DFT results

## Al3 As7 In4 in No. 44, neutral In vacancy (site 1 of 2), 28-atom simulation cell, with respect to the elemental phases
DFT (PBEsol) results
ΔE_f: 3.27 eV

## Al1 Bi1 Mg2 O6 in No. 146, neutral Mg vacancy (site 2 of 2), 40-atom simulation cell
PBEsol+D3(BJ) results
M_tot per cell: 2 Bohr magnetons
highest spin magnetic moment among all atomic sites: 0.294 Bohr magnetons

## Ca1 Zn11 in No. 141, neutral Zn vacancy (site 3 of 3), 24-atom simulation cell
HSE06 hybrid DFT results
density of electronic states g(E) within roughly 0.4 eV on either side of the Fermi level: 0.203 states/eV per atom

## Al1 As4 In5 P2 in No. 156
rev-vdW-DF2 results
calculated ε(lowest unoccupied) − ε(highest occupied): 0.000 eV

## C1 O3 Tl2 in No. 12
r²SCAN+rVV10 results
V/N: 17.1 Å³ per atom

## MnFe2PtNi12 in I4/mmm
vdW-DF2 results
density of electronic states g(E) within roughly 0.4 eV on either side of the Fermi level: 1.078 states/eV per atom
spin polarisation near the Fermi level: -34.70 %
highest spin magnetic moment among all atomic sites: 3.367 Bohr magnetons

## Ga1 Ni3 Te2 in No. 194, two-dimensional crystal, 1 ML
DFT-LDA results
density of electronic states g(E) within roughly 0.2 eV on either side of the Fermi level: 0.622 states/eV per atom

## Al1 As2 In2 Sb1 in No. 8, (0 1 0) facet, t_film = 4.3 Å
DFT (PBEsol) results
E_surf: 0.47 J/m^2

## Bi1 Co2 Mg1 O6 in No. 146, neutral Bi vacancy, 40-atom simulation cell, with respect to the elemental phases
DFT (PBEsol) results
remark: doubtful
ΔE_f: 3.70 eV

## ZrTaN3 in Pnma
PET-MAD-S 1.6 (machine-learned potential) results
Hill shear modulus: 130.2 GPa
E_VRH: 337.8 GPa
ν_H: 0.297
longitudinal sound speed in the polycrystalline material: 6.791 km/s
polycrystalline shear wave velocity: 3.649 km/s
elastic Debye temperature θ_D: 551.0 K

## Co1 Ir2 Mn1 in No. 123, Mn-site Cr, site fraction 1/8
BEEF-vdW results
remark: doubtful: it includes the strain energy of another functional's geometry
substitutional energy: -0.30 eV

## CaY2SnN in P4/mmm, neutral B interstitial, 30-atom cell, from the pure elements
SevenNet-0 (machine-learned potential) results
ΔE_f: 1.11 eV

## Ag2 In2 Se3 Te1 in No. 5
PET-MAD-S 1.6+D3(BJ) (machine-learned potential) results
V/N: 28.8 Å³ per atom

## Cu1 S1 Sc1 Se1 in No. 12, (1 0 0) facet, t_film = 18.6 Å
r2SCAN meta-GGA results
CBM depth below vacuum: 3.96 eV

## Al1 Fe5 Ti4 in No. 123
r2SCAN meta-GGA results
density of electronic states g(E) within roughly 0.4 eV on either side of the Fermi level: 0.479 states/eV per atom

## As4 Be1 Cd1 Sn2 in No. 82, Sn-site Bi (site 2 of 2), site fraction 1/8
rSCAN results
remark: doubtful: it includes the strain energy of another functional's geometry
substitutional energy: 1.31 eV